A-lanthanum(III) oxide, O(i) center, net spin 0 μB at charge +2 and 1 μB at charge +1, in a metastable form at charge +1
functional: DFT-r2SCAN
remark: one charge is never the lowest (negative U); one vibration describes it poorly; the host also self-traps holes; such barriers missed their lab check, and real ones can be far lower
height of the crossing point above the initial-state minimum in the configuration coordinate diagram, hole capture at q = +1: 0.89 eV

HZO (Pc, No. 7), Sr(Hf) center, net spin 0 μB at charge 0 and 1 μB at charge -1
functional: HISS
remark: a lower electronic state was found; one charge is never the lowest (negative U); from an extrapolated curve; such barriers missed their lab check, and real ones can be far lower
classical electron trapping barrier from configuration-coordinate potential energy curves, defect charge 0 before capture: 0.01 eV
Marcus activation energy for electron capture by the defect in charge state 0: 0.03 eV

gallium(III) nitride, In(Ga)–Fe(Ga) pair, net spin 4 μB at charge +1 and 5 μB at charge 0
functional: HISS
remark: the carrier changes its orbital on the way; from an extrapolated curve; such barriers missed their lab check, and real ones can be far lower
height of the crossing point above the initial-state minimum in the configuration coordinate diagram, hole capture at q = 0: 0.10 eV
E_b (Marcus), hole capture, q = 0: 0.10 eV

silicon, Sb(Si)–Bi(Si) pair, net spin 1 μB at charge +1 and 0 μB at charge 0
functional: DFT-HSE06
remark: it has rearranged away from the named sites; the pair isn't bound at some charges; one vibration describes it poorly; from an extrapolated curve; such barriers missed their lab check, and real ones can be far lower
classical electron trapping barrier from configuration-coordinate potential energy curves, defect charge +1 before capture: 0.00 eV
Marcus activation energy for electron capture by the defect in charge state +1: 0.00 eV
E_b (Marcus), hole capture, q = 0: 0.18 eV